DFT results

Ag self-diffusion along a Σ5 (310)[001] symmetric tilt GB in face-centered cubic Ag was studied in PBEsol (remark: the same calculation in r2SCAN missed its lab check), where its activation energy for Ag vacancy migration along [001] equals 0.37 eV, its activation energy for Ag vacancy migration along [1-30] equals 0.48 eV, its activation energy for Ag self-interstitial migration along [001] equals 0.21 eV and its activation energy for Ag self-interstitial migration along [1-30] equals 0.51 eV.